compound & symmetry & system & method & remark & result \\
\hline
1T-PtS$_{2}$ & - & - & LDA & doubtful: it relaxed to a cell whose proportions differ from the given one's by over 8% & highest Gamma-point phonon wavenumber of the calculated cell 369.2 cm-1 \\
Al$_{4}$RuY$_{5}$ & P4/mmm & on the lattice of Sc5RuAl4 & r²SCAN+D3(BJ) & - & average DOS within approximately ±0.2 eV of the Fermi level 0.260 states/eV per atom \\
Al$_{2}$MoPt & P4/mmm & - & HSE06 & - & mean atomic volume 15 A^3/atom \\
La3LuO6 & P3m1 & +1.2% uniaxial strain along [0001] & HSE06 & - & theoretical minimum vertical band gap 5.481 eV \\
CHf$_{3}$N$_{3}$Zr & Pmmm & - & SCAN+rVV10 & doubtful: it includes the strain energy of another functional's geometry & E$_{f}$ -1.8 eV per atom \\
LuN$_{2}$Ti & R$\bar{3}$m & - & r²SCAN-L & - & theoretical energy band gap 0.0 eV \\
B31 NiSi & - & - & LDA & doubtful & average DOS within approximately ±0.2 eV of the Fermi level 0.232 states/eV per atom \\
TaAsO5 & P4/nmm & - & rMS-RPBEl & - & m$_{e}$* 0.95 m₀ \\